Simulation summary

Task: estimate the PBEsol result for the (110) surface plane of CaLa (P4/nmm) (film 7.9 angstroms in thickness).
Answer: surface energy 0.67 J/m²

Q: What does HSE06+D3(BJ) give for Pt3TeSe5 (R3) (remark: doubtful: it includes the strain energy of another functional's geometry)?
A: The formation energy is -0.45 eV per atom.

Q: What does r²SCAN give for an In atom occupying a Co lattice site in L12 TaCo3 (Pm-3m) (1 in every 24 substituted)?
A: The density of states within about 0.4 eV of the Fermi level is 0.777 states/eV per atom.

Task: estimate the r²SCAN result for a neutral P vacancy in GaAl3N3P (Amm2) (supercell size: 64 atoms, reference: pure elements).
Answer: formation energy 0.21 eV

Q: What does r²SCAN give for a neutral Sr vacancy (8-fold site) in Sr3Fe2O4Cl2 (I4/mmm) (supercell size: 33 atoms, reference: pure elements)?
A: The formation energy is 4.20 eV.

Task: estimate the LDA result for a neutral vanadium-on-In antisite in Mg2InVO6 (R3) (supercell size: 40 atoms, reference: pure elements) (remark: doubtful: it includes the strain energy of another functional's geometry).
Answer: formation energy -2.21 eV

Q: What does TASK give for the (11-20) surface plane of CaAlSiH (P3m1) (film 10.3 angstroms in thickness)?
A: The electron affinity is 3.15 eV.

Q: What does MS-PBEl give for the (11-20) surface plane of CaMg2AsSb (P3m1) (film 11.2 angstroms in thickness)?
A: The calculated band gap is 1.35 eV.

Task: estimate the r2SCAN+rVV10 result for a neutral interstitial F atom in Mg2HgZnS4 (P3m1) (supercell size: 32 atoms, reference: pure elements).
Answer: formation energy -2.23 eV

Q: What does r²SCAN give for the (001) surface of HfGe (Fm-3m) (16.1 Å film)?
A: The mean distance to the nearest neighbour is 2.670 Å, the distance between the film's outermost nuclei is 13.89 Å and the shortest distance between two atoms is 2.613 Å.

Q: What does PET-OMat-S+D3(BJ) (machine-learned potential) give for the (110) surface plane of Rb2KCoH6 (Fm-3m) (film 8.8 angstroms in thickness)?
A: The surface energy is 0.51 J/m².

Q: What does BEEF-vdW give for Mo3W3Ir4Ni2 (Imm2) (remark: doubtful: it includes the strain energy of another functional's geometry)?
A: The formation energy is -0.04 eV per atom.

Task: estimate the r²SCAN result for a 2D form of Pt2Se3Te (P2_1/m) (3-layer slab).
Answer: density of states within about 0.2 eV of the Fermi level 0.228 states/eV per atom

Q: What does r²SCAN give for a Ge atom occupying an As lattice site (next to 1 Al and 3 Ga) in Ga5AlN3As3 (P31m) (1 in every 9 substituted)?
A: The lattice constant a is 6.141 Å, the lattice constant c is 6.040 Å, the mean distance from the doped site to its 4 nearest neighbours is 2.363 Å and the change in volume per atom is -0.411 %.

Q: What does HSEsol give for the (110) surface of Ca3MgIn4 (P4/mmm) (13.1 Å film) (remark: doubtful: the cell's symmetry or starting geometry may have kept it from a lower structure)?
A: The work function is 3.41 eV.

Q: What does HSEsol give for Sc2Fe3Ir (R-3m)?
A: The density of states within about 0.4 eV of the Fermi level is 0.259 states/eV per atom, the spin polarisation near the Fermi level is -5.63 % and the largest spin moment on one atom is 2.949 μB.